Crystal, Symmetry, Functional, Result
monoclinic TaLa2SbO8, Cm, HSE06, computed least direct gap 5.38 eV; density 7.20 g/cm³; energy above competing phases 17 meV/atom
Sr2CaBr6, Pnma, HSE06, computed least direct gap 5.67 eV